Computed values

Task: estimate the r2SCAN-L result for a Sn-on-Bi substitution (site 4 of 5) in Bi5SbTe9 in #156 (sublattice concentration 1/15) (remark: doubtful: it includes the strain energy of another functional's geometry).
Answer: substitution energy 0.38 eV

Task: estimate the PBEsol result for a Cu-on-Zn substitution (site 4 of 4) in Zn4Hg3Te7 in #8 (sublattice concentration 1/12).
Answer: substitution energy 0.86 eV

Q: What does r2SCAN give for a Cd-on-Zn substitution in a sheet of zinc molybdenum oxide (sublattice concentration 1/6)?
A: The substitution energy is 0.68 eV.

Q: What does mBEEF give for La substituting for Am in AmSb in R-3m (1 in 14) (remark: doubtful: it includes the strain energy of another functional's geometry)?
A: The substitution energy is -0.93 eV.